Computed values

harmonic transition-state theory on optB88-vdW//rev-vdW-DF2 predicts that the reaction Me-amd* → CH3NC(CH3)NCH2* + H* on Ni-terminated δ-Ni2Si(100) (axes b < a < c) (Me-amd: N,N'-dimethylacetamidinate) (remark: the same calculation in rev-vdW-DF2 missed its lab check on barriers) has a log10 of the forward rate constant in s⁻¹ (200 °C) of 4.3, a log10 of the forward rate constant in s⁻¹ (300 °C) of 5.8, a log10 of the forward rate constant in s⁻¹ (400 °C) of 6.9 and a log10 of the backward rate constant in s⁻¹ (300 °C, per site at unit coverages) of 6.8.